Calculations on the (1 0 0) Hf2Te surface in C2/m (thickness t = 7.5 Å) with DFT-r2SCAN yield a surface energy of 0.9 J/m2.
With DFT-PBEsol, we obtain for the (010) surface of Ba3MoO6 in C2/m (12.1 Å film) (remark: doubtful: the cells may differ in a second way, such as a distortion that only some of them made, so their differences needn't come from the stated change) a calculated smallest direct gap of 2.528 eV.